Q: What does r2SCAN give for a Ga atom (bonded to 4 O; 3.89 Å from the defect) at an O vacancy holding one H (charge -1; as H on metal; the missing O was bonded to 2 Ga and 1 Zn; nearest metals In at 2.0 Å, In at 2.1 Å, In at 2.4 Å, Ga at 2.8 Å and Ga at 3.5 Å) in amorphous InGaZnO4 (remark: such values missed their lab check; a learned potential made the glass; it may ionize in a larger cell; metals trap two of the electrons, and in HSE06 such forms are almost never as stable as charge +1)?
A: The quadrupole coupling C_Q of ⁷¹Ga is -25.9 MHz and the field-gradient asymmetry η is 0.11.